| compound | symmetry | system | method | result |
|---|---|---|---|---|
| Tl3OBr | Pmma | - | r2SCAN+rVV10 | enthalpy of formation -0.8 eV per atom |
| La7Lu | Fm-3m, #225 | - | LDA | enthalpy of formation 0.0 eV per atom |
| Sr2HgUO6 | P2_1/c, #14 | temperature: 300 | Boltzmann equation in PET-OMat, on a structure that the potential relaxed and DFT didn't | average lattice thermal conductivity at 300 K from the Boltzmann transport equation with a machine-learned potential 1.97 W m-1 K-1; lattice thermal conductivity along the most conductive direction at 300 K from the Boltzmann transport equation with a machine-learned potential 2.90 W m-1 K-1; MLIP-BTE phonon thermal conductivity at 300 K, minimised over all directions 1.38 W m-1 K-1; MLIP-based Boltzmann-transport lattice thermal conductivity anisotropy (highest/lowest direction) at 300 K 2.10; average lattice thermal conductivity without isotope scattering at 300 K from the Boltzmann transport equation with a machine-learned interatomic potential 1.97 W m-1 K-1; phonon ⟨Γ/ω⟩ at 300 K (MLIP, BTE) 3.9 % |
| ZrGe2 | Cmcm, #63 | - | r²SCAN | net magnetization 0.0 μB per atom |
| RbRhO2 | R-3m, #166 | - | r²SCAN | calculated density 6.77 g/cm^3; formation energy with respect to competing phases 4 meV atom⁻¹; atomization energy per atom 4.15 eV per atom |
| LiPtH2 | I4_1/amd, #141 | - | r²SCAN | theoretical E_g 0.0 eV |
| ReAlSi | C2/m, #12 | - | r2SCAN+rVV10 | electron effective mass m* 0.46 mₑ |
| CsBaAs | Pnma, #62 | - | r2SCAN+rVV10 | volume per atom 40 Å^3/atom |
| CdIr2Te4 | Fd-3m, #227 | - | r2SCAN, of the electrons alone, at long wavelengths | linear birefringence 0.000; index of refraction 3.794 |
| ScPd3H2 | I4/mmm | - | r²SCAN | phonon-limited resistivity at 300 K along the most conductive direction (r2SCAN) 11.78 μΩ-cm; resistivity anisotropy ρ_max/ρ_min (r2SCAN) 1.23; phonon-limited resistivity at 77 K from the Ziman formula (r2SCAN) 1.39 μΩ-cm; temperature coefficient of the phonon-limited resistivity at 300 K 0.429 % per K; electron transport lifetime τ_tr at 300 K (Drude model, r2SCAN) 22.9 fs; r2SCAN plasma frequency 4.13 eV |
| MgInBr3 | Cmcm, #63 | - | HSE06 | theoretical E_g 3.3 eV |
| GeAsSe | R-3m, #166 | - | r2SCAN+rVV10 | net magnetization 0.0 μB per atom |